DFT results

amorphous Al2O3 with 7.2 F per nm², etch step HCl(g) → Cl (on 1 Al) + H (on 1 O), with the surface's O-Al and O-Al parted (HCl splitting its H-Cl bond, starting over Al and O), 1.11 nm² cell by r2SCAN+rVV10 (remark: one patch of a glass that a learned potential made; the surface is metastable, as it has a lower form) => Cl-H distance at the transition state (a bond that the reaction breaks) 1.45 Å, lower bound on the transition state's imaginary frequency 509 cm-1